crystal	space group	system	theory	remark	substitution energy E_sub [eV]
Ti2Ir3Rh3	P-6m2	Ta substituting for Ti (site 2 of 2), 1 in 6	BLYP	doubtful: it includes the strain energy of another functional's geometry	0.23
monoclinic Ba4GeTeI2	P2/m, No. 10	Sb(Ge), 1 out of 4	MACE-MPA-0 (machine-learned potential)	-	-1.36
rock-salt MnN	Fm-3m	Bi substituting for Mn, 1 in 16	MACE-MPA-0 (machine-learned potential)	not the ground state	4.73
tetragonal CaLa2Pd3	P4/mmm, No. 123	Sr(La), 1 out of 8	PET-OMAD-S (machine-learned potential)	-	0.70
hexagonal LaNi2Al3	P6/mmm, No. 191	Y(La), 1 out of 9	DFT-r2SCAN	-	-0.34
monoclinic Sn2Ge3Si7	Pm, No. 6	C(Ge) (site 2 of 3), 1 out of 6	PET-OMAD-S (machine-learned potential)	-	1.55
BaZnGa	P-6m2	Li substituting for Ga, 1 in 8	PET-OMat-S (machine-learned potential)	-	0.76
Ta2GaC MAX phase	-	Ge(Ga), 1 out of 8	DFT-PBEsol	doubtful	0.17
tetragonal Ga2Se2Te	I41md, No. 109	P(Se), 1 out of 12	DFT-r2SCAN	-	1.79
tetragonal LaYAl2	P4/mmm, No. 123	Ge(Al), 1 out of 16	DFT-r2SCAN	-	-0.59
rhombohedral Ca2Rh3Pt	R-3m, No. 166	Mg(Ca), 1 out of 8	rev-vdW-DF2	doubtful: it includes the strain energy of another functional's geometry	0.83
LaPtGeSi	P21/m	Al substituting for Ge, 1 in 8	DFT-HSE06	-	0.15